dissociation of adsorbed Ti(N(CH3)2)4 into Ti(N(CH3)2)3* plus N(CH3)2* on C54-structured TiSi2(111), Si-terminated, preloaded with 13.2 H per square nanometre, 1.82 nm² cell by harmonic transition-state theory on optB88-vdW//rev-vdW-DF2 (remark: the same calculation in rev-vdW-DF2 missed its lab check on clean surfaces' barriers; the layer has a lower arrangement that the search missed; the surface itself rearranges; counts from the reactant's rearranged layer; the top may be too high, as its layer is in a higher form than the reactant's; the search may have missed a lower arrangement of the layer; may include a further rebuilding of the surface; any barrier to entering the layer is left out; may be too fast, as any rise to the separated fragments isn't counted) => log10 γ (reaction probability per gas-phase collision with the surface, no blocking by the layer, 300 °C) -10.3
the reaction Ru(tmm)(CO)3* → Ru(CO)3* + tmm* on Ru(10-15) precovered with 8.9 O per nm², 1.69 nm² cell, tmm: trimethylenemethane by harmonic transition-state theory on rev-vdW-DF2 (remark: this method missed its lab check on clean surfaces' barriers; the layer has a lower arrangement that the search missed; the layer rearranges into a higher form than its reference, and a lower one may exist; the search may have missed a lower arrangement of the layer; may be too fast, as any rise to the separated fragments isn't counted) => log10 γ (reaction probability per gas-phase collision with the surface, no blocking by the layer, 300 °C) 0.0